With r2SCAN, we obtain for aluminum at the cadmium position in CdSnAs2 (R-3m) (1/7 substitution) a density of states within about 0.4 eV of the Fermi level of 0.451 states/eV per atom. Calculations on phosphorus at the oxygen position (next to 2 Ti) in Y3TiO6 (P-62m) (dopant: P, 16.7%) with r2SCAN+rVV10 yield a density of states within about 0.4 eV of the Fermi level of 0.001 states/eV per atom, a net spin moment of the cell of 0.000 μB and a largest spin moment on one atom of 0.000 μB. With r2SCAN, we obtain for phosphorus at the arsenic position in SrAgNiAs2 (I-4m2) (10% P doping, +2% biaxial strain in the (001) plane) a density of states within about 0.4 eV of the Fermi level of 0.382 states/eV per atom. Calculations on platinum at the iridium position in A15 Mo3Ir (dopant: Pt, 12.5%) with PBEsol yield a density of states within about 0.4 eV of the Fermi level of 1.063 states/eV per atom. Calculations on Ga2Al2N3P (P3m1) with PBE yield a density of states within about 0.4 eV of the Fermi level of 0.059 states/eV per atom. Calculations on Ti2InN (P63/mmc) with PBE yield a density of states within about 0.4 eV of the Fermi level of 0.510 states/eV per atom. With PBEsol, we obtain for niobium at the zirconium position in ZrWCO (R3m) (1/7 substitution) a density of states within about 0.4 eV of the Fermi level of 0.325 states/eV per atom. Calculations on HfNi5 (F-43m) with PBEsol (remark: doubtful) yield a density of states within about 0.4 eV of the Fermi level of 1.074 states/eV per atom.